Relaxed structures from a DFT study of an O vacancy near the interface of amorphous Al2O3 on bixbyite In2O3(001)

They can include metastable forms and reference structures, such as a clean host or a free molecule. Learned potentials proposed many of the starting structures, and made any amorphous part.

A periodic cell (Al44In48O137, charge +1, net moment 1 μB), relaxed in r2SCAN:
229
Lattice="10.1571 0 0 0 10.1571 0 0 0 26.5713" pbc="T T T"
O 7.003 1.128 0.015
O 6.678 4.181 0.029
O 3.682 9.586 0.278
In 2.905 2.987 0.916
In 0.092 4.881 0.934
In 2.518 7.929 1.001
In 5.255 5.515 1.122
In 5.216 0.58 1.195
In 7.82 2.726 1.151
In 7.597 7.797 1.151
In 0.069 10.056 1.187
O 1.149 6.416 2.047
O 6.238 9.13 2.102
O 9.185 1.373 2.224
O 4.2 4.117 2.218
O 3.923 6.869 2.224
O 1.395 3.68 2.336
O 3.57 1.438 2.407
O 8.753 4.202 2.447
O 1.614 9.209 2.446
O 6.715 6.366 2.458
O 9.004 8.749 2.49
O 6.4 1.787 2.599
In 2.609 5.28 3.267
In 7.713 0.204 3.376
In 9.992 2.793 3.641
In 0.41 7.779 3.638
In 5.45 7.79 3.628
In 4.841 2.731 3.727
In 2.62 0.242 3.943
In 7.732 5.264 4.01
O 3.938 8.771 4.705
O 1.314 1.807 4.772
O 6.389 3.72 4.8
O 1.668 6.399 4.822
O 9.04 6.848 4.777
O 6.712 9.221 4.844
O 8.699 1.33 4.889
O 3.581 4.186 4.871
O 4.041 1.374 5.221
O 9.176 4.086 5.217
O 6.262 6.478 5.191
O 1.203 9.18 5.181
In 0.1 0.548 6.2
In 7.735 2.743 6.216
In 2.642 2.753 6.22
In 5.175 4.941 6.217
In 0.104 5.63 6.213
In 2.618 7.831 6.183
In 7.697 7.814 6.199
In 5.168 10.008 6.195
O 6.283 1.401 7.161
O 1.22 4.093 7.197
O 4.046 6.482 7.167
O 9.135 9.156 7.16
O 6.759 4.169 7.541
O 8.684 6.397 7.538
O 3.595 9.245 7.521
O 1.677 1.319 7.551
O 9.073 1.774 7.64
O 3.988 3.703 7.649
O 1.292 6.864 7.615
O 6.361 8.785 7.609
In 7.714 0.199 8.389
In 2.639 5.285 8.422
In 4.824 7.823 8.737
In 0.462 2.735 8.758
In 5.537 2.74 8.767
In 9.906 7.824 8.751
In 2.636 0.198 9.091
In 7.736 5.279 9.087
O 6.381 6.862 9.833
O 6.762 1.315 9.926
O 3.981 1.761 9.916
O 9.087 3.696 9.876
O 1.294 8.786 9.885
O 8.684 9.245 9.935
O 1.683 4.155 9.979
O 3.602 6.413 9.952
O 1.213 1.386 10.345
O 6.345 4.093 10.301
O 9.162 6.462 10.322
O 4.053 9.182 10.303
In 5.173 0.553 11.307
In 2.645 2.7 11.337
In 7.774 2.735 11.277
In 0.111 4.905 11.304
In 5.227 5.641 11.273
In 7.698 7.815 11.283
In 2.651 7.85 11.294
In 0.083 10.016 11.309
O 4.107 4.065 12.152
O 6.254 9.159 12.242
O 1.211 6.453 12.322
O 9.163 1.39 12.403
O 6.404 1.837 12.604
O 6.78 6.381 12.621
O 8.756 4.133 12.675
O 4.002 6.908 12.686
O 9.068 8.775 12.657
O 1.646 9.208 12.678
O 3.591 1.336 12.848
O 1.345 3.661 12.774
In 7.647 0.147 13.447
In 2.711 5.292 13.365
In 4.922 2.784 13.805
In 0.381 7.743 13.809
In 5.491 7.766 13.933
In 9.991 2.739 13.959
In 7.872 5.324 14.172
In 2.523 0.094 14.281
O 3.88 4.321 14.805
O 8.923 6.973 14.919
O 6.959 8.958 14.899
O 4.14 9.115 15.003
O 5.816 1.308 15.139
O 6.716 3.618 15.06
O 8.675 1.115 15.223
O 1.056 1.412 15.164
O 2.033 6.268 15.207
O 6.123 6.191 15.302
O 9.332 4.122 15.443
O 1.089 8.897 15.487
Al 7.271 2.057 15.766
Al 4.772 0.248 16.037
Al 7.951 8.04 15.962
Al 10.114 0.173 16.156
Al 3.059 4.929 16.244
Al 6.006 4.739 16.255
O 3.359 1.242 16.365
O 1.633 3.872 16.477
Al 1.659 7.33 16.63
Al 1.893 2.098 16.824
Al 0.079 4.751 16.815
O 9.087 9.035 16.956
O 4.626 4.106 17.183
O 0.156 6.483 17.275
O 7.443 4.883 17.427
O 6.982 7.591 17.395
O 5.723 10.067 17.449
O 7.348 2.154 17.523
O 3.02 6.209 17.494
O 0.612 1.069 17.631
O 1.424 8.462 18.058
Al 9.813 8.089 18.357
Al 5.887 8.568 18.381
Al 8.062 3.498 18.463
O 9.84 3.952 18.483
Al 7.35 6.282 18.471
O 2.408 2.818 18.605
Al 4.145 3.2 18.627
Al 6.579 0.93 18.669
O 4.226 8.18 18.721
Al 3.904 6.327 19.051
O 5.029 1.785 19.332
Al 2.658 8.684 19.267
Al 0.781 0.684 19.384
O 5.83 6.429 19.374
O 8.705 6.935 19.438
Al 1.14 3.562 19.631
O 6.827 9.465 19.554
O 9.758 9.482 19.667
O 2.482 0.192 19.789
O 6.962 3.939 19.753
O 4.19 4.557 19.763
O 7.798 1.48 19.938
O 2.489 7.091 20.098
O 0.377 2.157 20.415
Al 8.241 9.892 20.643
Al 4.116 0.923 20.738
Al 5.858 5.165 20.694
Al 6.718 2.547 20.95
O 1.85 4.605 20.955
Al 8.484 6.782 21.235
O 3.249 2.284 21.535
Al 1.623 6.329 21.456
O 3.999 9.323 21.561
O 5.789 1.131 21.672
Al 3.671 4.095 21.673
O 4.351 5.93 21.689
O 5.565 3.758 21.824
O 7.213 5.716 21.773
O 7.92 8.396 21.764
Al 9.554 2.224 21.934
O 10.013 6.089 21.852
O 9.134 0.509 22.092
O 8.035 3.063 22.086
Al 4.165 7.586 22.092
O 2.393 7.618 22.592
O 1.545 0.593 22.704
Al 2.885 9.639 22.927
Al 6.978 4.222 23.082
Al 2.508 2.151 23.244
O 0.369 3.115 23.272
Al 10.017 4.923 23.317
Al 7.088 8.356 23.337
Al 5.761 1.141 23.417
O 5.375 7.812 23.401
Al 0.031 10.115 23.418
O 3.125 3.858 23.468
O 4.002 0.873 23.731
O 0.137 8.46 23.933
O 6.909 10.017 24.04
O 6.24 2.665 24.14
O 8.47 4.739 24.119
O 1.195 5.761 24.065
O 6.006 5.205 24.312
O 7.956 7.306 24.427
Al 1.819 7.551 24.424
O 2.675 9.146 24.569
O 9.502 1.008 24.727
Al 5.09 6.658 24.753
Al 2.666 4.883 24.899
O 3.359 6.583 24.943
O 1.954 1.69 25.031
Al 0.362 2.54 25.207
Al 7.979 0.36 25.409
Al 3.273 0.478 25.446
Al 7.51 5.677 25.373
Al 9.48 7.722 25.404
Al 5.415 3.38 25.529
O 1.546 4.017 26.032
O 4.078 4.451 26.064
O 1.036 7.595 26.09
O 4.375 1.906 26.22
O 6.08 6.873 26.241
O 8.676 9.098 26.294
O 9.441 3.131 26.457
O 8.821 6.309 26.539

A periodic cell (Al44In48O137, charge +2), relaxed in r2SCAN:
229
Lattice="10.1571 0 0 0 10.1571 0 0 0 26.5713" pbc="T T T"
O 8.811 6.276 0
O 9.453 3.207 0.101
O 6.485 3.915 0.157
O 1.947 4.599 0.196
O 3.967 9.302 0.34
In 2.607 7.683 0.984
In 0.077 4.888 1.148
In 7.549 7.663 1.147
In 7.805 2.601 1.234
In 2.754 2.912 1.161
In 5.322 5.377 1.225
In 0.022 9.62 1.154
In 5.227 0.487 1.377
O 9.276 1.13 2.088
O 4.209 3.992 2.236
O 1.159 6.411 2.175
O 6.295 9.024 2.166
O 3.974 6.73 2.305
O 1.679 9.162 2.367
O 3.572 1.342 2.477
O 6.749 6.258 2.525
O 8.995 8.528 2.529
O 1.351 3.608 2.617
O 8.716 4.059 2.551
O 6.454 1.662 2.69
In 7.795 0.047 3.403
In 2.639 5.221 3.359
In 9.972 2.646 3.717
In 0.456 7.705 3.725
In 5.492 7.693 3.702
In 4.883 2.659 3.805
In 2.623 0.139 3.986
In 7.771 5.187 4.103
O 3.963 8.696 4.724
O 1.339 1.692 4.832
O 6.422 3.645 4.847
O 9.079 6.766 4.84
O 8.736 1.24 4.87
O 3.635 4.112 4.909
O 1.714 6.326 4.907
O 6.751 9.137 4.885
O 4.066 1.295 5.247
O 6.302 6.403 5.249
O 1.229 9.094 5.196
O 9.206 3.997 5.29
In 2.662 7.763 6.24
In 5.207 9.948 6.227
In 0.145 0.476 6.253
In 2.674 2.681 6.257
In 7.767 2.675 6.263
In 5.212 4.875 6.277
In 0.138 5.553 6.277
In 7.735 7.745 6.258
O 6.318 1.347 7.178
O 1.27 4.028 7.227
O 4.093 6.429 7.203
O 9.173 9.098 7.179
O 3.63 9.197 7.538
O 1.712 1.259 7.584
O 6.8 4.117 7.575
O 8.725 6.345 7.579
O 6.397 8.74 7.638
O 9.113 1.71 7.652
O 4.022 3.644 7.675
O 1.331 6.804 7.659
In 7.744 0.153 8.419
In 2.685 5.236 8.46
In 0.496 2.692 8.788
In 5.576 2.702 8.8
In 4.861 7.785 8.773
In 9.954 7.783 8.786
In 2.685 0.167 9.122
In 7.77 5.245 9.124
O 6.426 6.832 9.846
O 6.802 1.288 9.942
O 4.018 1.74 9.938
O 9.127 3.673 9.878
O 1.339 8.763 9.89
O 8.732 9.217 9.943
O 1.72 4.126 9.999
O 3.642 6.382 9.976
O 6.372 4.068 10.324
O 9.205 6.44 10.347
O 4.1 9.159 10.315
O 1.264 1.37 10.363
In 5.206 0.541 11.329
In 7.809 2.724 11.287
In 0.162 4.896 11.319
In 5.27 5.625 11.301
In 2.692 7.831 11.307
In 7.74 7.803 11.292
In 0.13 10.006 11.311
In 2.689 2.693 11.361
O 4.147 4.056 12.185
O 6.296 9.149 12.233
O 1.257 6.447 12.348
O 9.205 1.392 12.379
O 6.441 1.83 12.62
O 6.827 6.38 12.618
O 8.789 4.135 12.659
O 4.048 6.906 12.692
O 9.109 8.782 12.653
O 1.699 9.213 12.66
O 1.399 3.676 12.788
O 3.646 1.336 12.854
In 7.695 0.163 13.42
In 2.765 5.3 13.401
In 4.961 2.789 13.828
In 0.424 7.763 13.801
In 10.015 2.758 13.932
In 5.528 7.79 13.929
In 7.925 5.349 14.163
In 2.575 0.101 14.269
O 3.997 4.404 14.845
O 8.965 7.01 14.912
O 6.989 9.015 14.877
O 6.765 3.626 15.043
O 4.175 9.106 15.021
O 1.105 1.457 15.096
O 8.716 1.162 15.194
O 5.839 1.323 15.18
O 2.14 6.319 15.242
O 6.183 6.239 15.273
O 9.397 4.193 15.384
O 1.139 8.943 15.436
Al 7.302 2.066 15.765
Al 7.996 8.105 15.925
Al 0.002 0.21 16.086
Al 4.801 0.241 16.055
Al 5.985 4.77 16.172
O 3.385 1.255 16.314
Al 3.133 5.019 16.294
O 1.693 3.944 16.453
Al 1.762 7.406 16.632
Al 1.935 2.146 16.741
Al 0.136 4.835 16.742
O 9.144 9.084 16.907
O 4.667 4.133 17.166
O 7.448 4.918 17.346
O 0.24 6.559 17.253
O 7.031 7.682 17.346
O 0.633 1.129 17.527
O 7.386 2.137 17.539
O 5.672 10.054 17.522
O 3.101 6.302 17.576
O 1.477 8.616 17.974
Al 9.88 8.12 18.298
Al 8.041 3.573 18.378
O 9.816 4.021 18.369
Al 7.433 6.34 18.351
O 2.451 2.821 18.531
Al 5.897 8.512 18.45
Al 4.167 3.248 18.577
Al 6.613 0.911 18.674
O 4.242 8.259 18.959
Al 0.766 0.696 19.241
Al 3.87 6.438 19.268
O 5.954 6.5 19.264
Al 2.622 8.772 19.272
O 5.074 1.886 19.394
Al 1.109 3.591 19.447
O 8.763 6.953 19.386
O 6.882 9.476 19.551
O 9.775 9.493 19.613
O 6.949 3.946 19.715
O 4.216 4.585 19.721
O 2.469 0.296 19.764
O 7.801 1.496 20.037
O 2.241 7.255 20.067
O 0.31 2.16 20.163
O 1.827 4.712 20.639
Al 5.903 5.276 20.615
Al 8.272 9.823 20.642
Al 3.944 1.016 20.742
Al 6.463 2.557 20.838
O 4.389 6.338 21.224
Al 8.489 6.792 21.169
Al 1.579 6.345 21.382
Al 9.206 2.25 21.453
Al 3.575 4.212 21.482
O 3.082 2.404 21.584
O 5.589 1.169 21.66
O 7.287 5.665 21.743
O 5.407 3.91 21.792
O 7.865 8.357 21.769
O 3.724 9.479 21.761
O 10.015 6.206 21.884
O 9.162 0.539 22.006
O 7.717 2.913 22.098
Al 4.016 7.727 22.223
O 0.096 3.411 22.461
O 2.344 7.329 22.715
Al 1.773 2.847 22.916
Al 6.817 4.112 23.04
Al 2.91 0.049 23.135
O 1.455 1.009 23.063
O 2.706 4.47 23.085
Al 9.966 5.063 23.273
Al 6.99 8.172 23.342
Al 5.866 1.107 23.37
Al 10.084 0.162 23.451
O 5.253 7.643 23.529
O 4.264 0.795 24.006
O 0.125 8.668 23.991
O 6.922 9.902 23.98
O 6.195 2.639 24.164
O 6.223 5.262 24.211
O 8.644 4.392 24.313
O 8.049 7.178 24.356
Al 1.771 7.689 24.431
O 0.723 6.049 24.498
O 2.605 9.307 24.602
O 9.251 1.196 24.724
O 1.277 3.223 24.663
Al 4.873 6.255 24.872
Al 9.705 2.946 25.002
Al 2.36 4.842 25.018
Al 7.55 5.676 25.328
O 3.129 6.7 25.252
Al 9.521 7.64 25.344
Al 7.846 0.278 25.422
O 4.173 4.505 25.456
Al 3.695 0.183 25.566
Al 5.299 3.144 25.6
O 4.097 1.849 26.34
O 6.067 6.659 26.263
O 0.904 8.092 26.334
O 8.582 9.043 26.269
O 6.82 1.089 26.548

A periodic cell (Al44In48O137, charge +2), relaxed in HSE06:
229
Lattice="10.1571 0 0 0 10.1571 0 0 0 26.5713" pbc="T T T"
O 4.32 2.075 0.013
O 8.779 6.285 0.047
O 9.456 3.242 0.118
O 6.636 4.092 0.07
O 4.151 9.021 0.141
O 1.971 4.598 0.206
In 2.579 7.715 1.046
In 5.148 0.504 1.179
In 7.821 2.631 1.248
In 2.834 2.93 1.188
In 0.109 4.887 1.169
In 7.563 7.705 1.177
In 0.034 9.627 1.179
In 5.346 5.411 1.289
O 9.294 1.147 2.088
O 6.265 9.082 2.122
O 1.157 6.411 2.213
O 4.25 4.04 2.304
O 3.962 6.75 2.339
O 1.696 9.174 2.386
O 3.591 1.289 2.495
O 6.765 6.306 2.548
O 6.44 1.68 2.62
O 1.388 3.609 2.625
O 8.737 4.072 2.575
O 8.994 8.566 2.563
In 7.755 0.101 3.371
In 2.65 5.224 3.396
In 9.993 2.652 3.721
In 0.452 7.714 3.75
In 5.501 7.743 3.7
In 4.908 2.628 3.797
In 2.643 0.145 4.009
In 7.78 5.195 4.12
O 6.432 3.647 4.848
O 3.975 8.703 4.755
O 8.738 1.256 4.859
O 1.347 1.695 4.851
O 3.647 4.099 4.93
O 1.717 6.334 4.927
O 9.087 6.767 4.857
O 6.756 9.158 4.872
O 6.307 6.416 5.249
O 1.242 9.1 5.205
O 4.082 1.304 5.268
O 9.218 4.006 5.301
In 0.148 0.486 6.248
In 5.218 9.954 6.237
In 2.688 2.686 6.27
In 7.779 2.681 6.26
In 5.219 4.879 6.272
In 0.147 5.556 6.292
In 2.673 7.766 6.253
In 7.741 7.758 6.251
O 6.337 1.351 7.184
O 1.285 4.036 7.246
O 4.101 6.429 7.215
O 9.18 9.107 7.176
O 1.72 1.265 7.594
O 9.128 1.717 7.649
O 6.809 4.121 7.576
O 8.735 6.359 7.585
O 6.409 8.748 7.635
O 3.645 9.199 7.552
O 4.036 3.653 7.688
O 1.341 6.807 7.671
In 7.759 0.161 8.414
In 2.7 5.24 8.467
In 0.509 2.697 8.791
In 5.593 2.71 8.798
In 4.874 7.788 8.772
In 9.965 7.792 8.783
In 2.697 0.174 9.126
In 7.783 5.25 9.12
O 6.437 6.834 9.844
O 6.82 1.302 9.935
O 9.144 3.684 9.882
O 1.349 8.772 9.895
O 8.746 9.223 9.934
O 4.036 1.748 9.952
O 1.734 4.133 10.015
O 3.659 6.387 9.984
O 6.386 4.076 10.326
O 9.22 6.445 10.345
O 4.108 9.165 10.317
O 1.282 1.381 10.368
In 5.228 0.545 11.315
In 7.826 2.735 11.283
In 0.182 4.91 11.323
In 5.285 5.631 11.3
In 2.705 7.837 11.307
In 7.753 7.806 11.28
In 0.143 10.016 11.301
In 2.705 2.705 11.37
O 4.163 4.071 12.225
O 6.32 9.16 12.217
O 9.22 1.4 12.376
O 1.281 6.452 12.363
O 6.46 1.827 12.607
O 6.842 6.383 12.605
O 9.12 8.797 12.634
O 8.817 4.141 12.656
O 4.061 6.91 12.694
O 1.708 9.221 12.657
O 1.434 3.69 12.812
O 3.659 1.351 12.86
In 7.713 0.17 13.409
In 2.798 5.313 13.429
In 4.987 2.782 13.812
In 0.418 7.778 13.776
In 10.036 2.757 13.923
In 5.551 7.798 13.906
In 7.939 5.343 14.161
In 2.587 0.099 14.263
O 4.115 4.47 14.905
O 8.975 7.006 14.883
O 7 9.022 14.853
O 6.768 3.63 15.022
O 4.201 9.123 14.992
O 1.099 1.433 15.088
O 8.715 1.162 15.193
O 5.847 1.347 15.182
O 2.137 6.269 15.256
O 6.237 6.268 15.263
O 9.402 4.169 15.379
O 1.15 8.914 15.426
Al 7.315 2.081 15.771
Al 7.977 8.077 15.895
Al 4.812 0.252 16.037
Al 0.002 0.191 16.074
Al 5.885 4.768 16.085
O 3.38 1.24 16.278
Al 3.129 5.01 16.327
O 1.701 3.916 16.46
Al 1.74 7.378 16.625
Al 1.941 2.118 16.743
Al 0.132 4.805 16.739
O 9.136 9.058 16.874
O 4.652 4.139 17.22
O 0.226 6.527 17.246
O 7.403 4.91 17.319
O 7.01 7.702 17.339
O 0.641 1.098 17.52
O 5.668 10.094 17.52
O 7.387 2.135 17.552
O 3.113 6.316 17.569
O 1.436 8.584 17.971
Al 7.373 6.329 18.313
Al 9.837 8.099 18.27
Al 7.997 3.598 18.368
O 9.793 3.998 18.361
Al 5.89 8.554 18.424
O 2.453 2.8 18.543
Al 4.158 3.275 18.636
Al 6.604 0.93 18.692
O 4.243 8.287 18.929
Al 0.746 0.649 19.232
O 5.901 6.457 19.226
Al 2.608 8.738 19.236
Al 3.923 6.465 19.255
O 5.053 1.887 19.443
Al 1.075 3.53 19.43
O 8.708 6.941 19.357
O 6.864 9.483 19.552
O 9.74 9.462 19.601
O 2.446 0.253 19.749
O 6.912 3.927 19.722
O 4.17 4.617 19.801
O 2.288 7.188 20.011
O 7.778 1.476 20.08
O 0.281 2.113 20.152
O 1.79 4.615 20.651
Al 5.874 5.296 20.652
Al 8.258 9.812 20.651
Al 3.919 0.96 20.765
Al 6.426 2.548 20.867
Al 8.448 6.782 21.139
Al 1.513 6.264 21.255
O 4.531 6.482 21.283
Al 9.166 2.224 21.442
Al 3.555 4.107 21.525
O 3.058 2.316 21.647
O 5.556 1.164 21.722
O 7.288 5.64 21.736
O 5.384 3.905 21.809
O 9.97 6.163 21.82
O 7.83 8.34 21.781
O 3.654 9.528 21.799
O 9.193 0.516 22.011
O 7.686 2.888 22.116
Al 3.898 7.775 22.242
O 0.049 3.402 22.443
O 2.264 7.161 22.583
Al 1.703 2.86 22.949
Al 6.809 4.107 23.061
O 2.735 4.384 23.116
Al 2.96 0.177 23.232
O 1.466 1.048 23.228
Al 9.882 5.06 23.255
Al 5.891 1.106 23.43
Al 7.031 8.189 23.394
Al 10.091 0.166 23.483
O 5.144 7.889 23.754
O 0.099 8.667 24.004
O 6.994 9.907 24.011
O 6.199 5.337 24.149
O 4.426 0.507 24.186
O 6.157 2.668 24.17
Al 1.673 7.55 24.247
O 8.573 4.372 24.303
O 2.684 8.998 24.3
O 8.007 7.167 24.419
O 0.55 6.11 24.483
O 9.27 1.219 24.734
O 1.193 3.326 24.655
Al 4.824 6.096 24.935
Al 9.655 2.976 25.021
Al 2.403 4.756 25.037
Al 4.275 9.059 24.999
O 3.081 6.582 25.088
Al 7.479 5.624 25.419
Al 9.525 7.595 25.374
Al 7.91 0.292 25.453
O 4.206 4.464 25.482
Al 5.39 3.15 25.686
O 5.98 6.653 26.274
O 8.592 9.047 26.299
O 0.903 8.117 26.384
O 6.892 1.167 26.515

A periodic cell (Al44In48O137, charge +2), relaxed in HSE06:
229
Lattice="10.1571 0 0 0 10.1571 0 0 0 26.5713" pbc="T T T"
O 6.839 1.068 -0.001
O 8.81 6.313 0.001
O 9.386 3.265 0.088
O 6.261 3.852 0.236
O 1.912 4.51 0.224
O 3.989 9.389 0.352
In 2.64 7.763 1.01
In 7.751 2.624 1.224
In 0.061 4.89 1.195
In 7.565 7.695 1.153
In 0.021 9.651 1.189
In 2.768 2.902 1.252
In 5.348 5.424 1.302
In 5.262 0.507 1.391
O 9.268 1.161 2.092
O 1.17 6.421 2.175
O 6.31 9.036 2.186
O 4.177 4.051 2.29
O 3.985 6.775 2.329
O 1.685 9.191 2.398
O 3.604 1.353 2.503
O 6.779 6.297 2.548
O 8.689 4.062 2.554
O 9.004 8.554 2.551
O 6.453 1.677 2.711
O 1.332 3.622 2.651
In 7.798 0.066 3.42
In 2.634 5.244 3.386
In 9.957 2.647 3.733
In 0.46 7.712 3.737
In 5.507 7.724 3.732
In 4.882 2.678 3.834
In 2.631 0.148 4.018
In 7.773 5.197 4.126
O 3.97 8.71 4.748
O 1.336 1.692 4.841
O 9.084 6.77 4.849
O 8.738 1.249 4.881
O 6.421 3.66 4.86
O 3.63 4.119 4.934
O 1.709 6.342 4.914
O 6.757 9.152 4.901
O 1.232 9.097 5.209
O 4.068 1.306 5.264
O 9.198 4.004 5.294
O 6.304 6.411 5.26
In 5.205 9.955 6.249
In 0.144 0.476 6.265
In 2.667 2.686 6.274
In 7.764 2.68 6.278
In 5.208 4.883 6.295
In 0.134 5.557 6.288
In 2.66 7.769 6.257
In 7.737 7.752 6.272
O 6.322 1.349 7.188
O 1.263 4.029 7.228
O 4.084 6.431 7.21
O 9.171 9.1 7.186
O 3.63 9.197 7.547
O 1.707 1.259 7.59
O 6.791 4.115 7.578
O 8.72 6.344 7.582
O 6.393 8.744 7.645
O 9.111 1.706 7.652
O 4.019 3.649 7.685
O 1.323 6.802 7.66
In 7.742 0.152 8.429
In 2.676 5.234 8.465
In 0.49 2.688 8.794
In 5.567 2.697 8.809
In 4.857 7.782 8.782
In 9.948 7.777 8.793
In 2.676 0.158 9.13
In 7.765 5.236 9.128
O 6.416 6.817 9.844
O 6.79 1.282 9.945
O 4.013 1.72 9.935
O 9.113 3.658 9.875
O 1.331 8.755 9.892
O 8.726 9.205 9.938
O 1.707 4.115 9.988
O 3.634 6.38 9.969
O 6.369 4.058 10.316
O 9.194 6.428 10.34
O 4.089 9.148 10.318
O 1.256 1.357 10.358
In 5.197 0.528 11.337
In 7.788 2.709 11.294
In 0.145 4.878 11.311
In 5.256 5.605 11.294
In 2.687 7.819 11.31
In 7.727 7.792 11.287
In 0.122 9.998 11.312
In 2.686 2.678 11.354
O 4.14 4.033 12.16
O 6.295 9.138 12.231
O 1.244 6.428 12.34
O 9.18 1.37 12.374
O 6.427 1.809 12.636
O 8.768 4.118 12.638
O 6.811 6.366 12.602
O 9.098 8.772 12.634
O 1.367 3.651 12.747
O 4.04 6.876 12.681
O 1.688 9.192 12.655
O 3.641 1.305 12.839
In 7.682 0.132 13.431
In 2.747 5.268 13.367
In 0.399 7.747 13.777
In 4.935 2.736 13.853
In 10.006 2.728 13.909
In 5.531 7.752 13.922
In 7.898 5.32 14.139
In 2.591 0.055 14.266
O 3.859 4.269 14.795
O 8.939 6.984 14.866
O 6.992 8.967 14.885
O 1.091 1.403 15.048
O 4.186 9.051 14.992
O 6.743 3.591 15.073
O 8.705 1.131 15.192
O 5.833 1.263 15.212
O 2.15 6.275 15.227
O 9.365 4.164 15.334
O 6.158 6.182 15.253
O 1.132 8.888 15.42
Al 7.288 2.026 15.77
Al 8.008 8.066 15.939
Al 4.813 0.144 16.076
Al 0.005 0.167 16.06
O 3.378 1.17 16.24
Al 6.047 4.763 16.224
Al 3.08 4.948 16.255
O 1.636 3.873 16.416
Al 1.705 7.333 16.613
Al 1.949 2.088 16.68
Al 0.097 4.793 16.696
O 9.165 9.052 16.903
O 4.658 4.129 17.098
O 0.16 6.523 17.19
O 7.46 4.899 17.396
O 7.083 7.62 17.379
O 0.672 1.073 17.484
O 7.346 2.084 17.547
O 2.896 6.153 17.605
O 5.597 9.921 17.596
O 1.511 8.528 17.986
O 9.794 3.967 18.305
Al 9.914 8.103 18.314
Al 8.034 3.509 18.383
Al 7.606 6.33 18.408
O 2.503 2.775 18.455
Al 4.204 3.236 18.519
Al 5.903 8.331 18.582
Al 6.575 0.835 18.678
O 4.201 7.995 18.991
Al 0.803 0.672 19.197
Al 1.128 3.571 19.311
Al 3.415 6.247 19.338
Al 2.648 8.724 19.302
O 5.083 1.882 19.373
O 8.944 6.923 19.44
O 6.278 6.633 19.478
O 4.342 4.601 19.63
O 6.877 9.452 19.591
O 9.795 9.502 19.576
O 2.515 0.274 19.723
O 6.999 3.931 19.741
O 7.812 1.489 20.032
O 0.341 2.147 20.077
O 1.944 4.851 20.249
O 2.138 7.331 20.238
Al 5.957 5.307 20.596
Al 8.316 9.774 20.629
Al 3.934 1.044 20.72
Al 6.449 2.561 20.835
O 4.264 6.252 21.239
Al 8.582 6.729 21.222
Al 9.152 2.222 21.34
Al 3.628 4.289 21.365
O 3.077 2.495 21.52
O 5.545 1.2 21.65
Al 1.684 6.225 21.562
O 5.413 3.943 21.779
O 7.338 5.616 21.796
O 7.934 8.32 21.77
O 3.714 9.514 21.768
O 9.214 0.529 21.965
O 10.095 6.142 21.984
O 7.675 2.825 22.134
Al 4 7.74 22.189
O 0.033 3.401 22.253
Al 1.689 2.921 22.705
O 2.381 4.719 22.681
O 2.398 7.402 22.839
Al 6.881 4.159 23.02
O 1.495 1.11 23.09
Al 2.939 0.098 23.158
Al 0.012 4.959 23.342
Al 7.011 8.213 23.311
Al 10.11 0.232 23.438
Al 5.905 1.172 23.35
O 5.273 7.64 23.476
O 6.95 9.944 23.949
O 4.317 0.814 24.013
O 0.15 8.755 24.029
O 6.188 2.685 24.185
O 6.242 5.268 24.247
O 8.654 4.447 24.267
O 1.078 3.575 24.434
O 8.058 7.271 24.372
Al 1.793 7.812 24.501
O 0.753 6.168 24.608
O 9.25 1.254 24.712
O 2.59 9.43 24.658
Al 4.868 6.284 24.851
Al 9.598 3.013 24.988
O 4.024 4.549 25.131
Al 2.25 5.034 25.147
Al 7.583 5.78 25.272
Al 7.857 0.293 25.413
O 3.141 6.805 25.413
Al 9.554 7.694 25.354
Al 5.177 3.241 25.516
Al 3.714 0.277 25.583
O 4.008 1.947 26.309
O 6.054 6.651 26.274
O 8.594 9.078 26.288
O 0.913 8.185 26.385
